Computed values

Sn_Zr substitutional defect in amorphous Ru₅₀Zr₅₀ (averaged over sites) was studied in DFT-r2SCAN (remark: a learned potential made the glass), where its Bader charge of Sn equals 0.00 e, its Bader volume of Sn equals 20.5 Å³, its magnetic moment of Sn equals 0 μB and its distance from Sn to its nearest atom equals 2.72 Å.
Within DFT-r2SCAN, Sn_Ti substitutional defect in amorphous Ti₃₅Al₁₅N₅₀ (averaged over sites) (remark: a learned potential made the glass) is found to have a Bader charge of Sn of 1.33 e, a Bader volume of Sn of 16.1 Å³, a magnetic moment of Sn of 0 μB and a distance from Sn to its nearest atom of 2.09 Å.
Within DFT-r2SCAN, the point defect Sn_Mo in trimolybdenum silicide (space group Pm-3n) is found to have a Bader charge of Sn of 0.19 e, a magnetic moment of Sn of 0 μB, a relaxation volume of 6.8 Å³, a shortest Sn-Mo distance of 2.53 Å and a shortest Sn-Si distance of 2.80 Å.
F on O's site next to interstitial H in alpha-SnO (space group P4/nmm) (charge 0) was studied in DFT-r2SCAN, where its Bader charge of Sn (mean over 2 atoms 4.3 Å from the defect's centre) equals 1.33 e, its Bader charge of Sn (mean over 2 atoms 4.4 Å from the defect's centre) equals 1.31 e and its Bader charge of O (one atom 4.9 Å from the defect's centre) equals -1.32 e.